crystal  system  theory  remark  binding-energy shift of the O 1s photoemission peak from its position in the defect-free material [eV]  O 1s BE shift due to initial-state effects, relative to the perfect lattice [eV]  ΔE_B(O 1s) due to final-state effects (vs. the pristine host) [eV]
zircon-type HfSiO4  Si_{Hf}–Y_{Hf}, charge -1, atom: O with 2 Si at 1.63 to 1.72 Å and 1 Y at 2.25 Å, 1.7 Å from the defect  r2SCAN ΔSCF  such values missed their lab check  0.71  0.26  0.45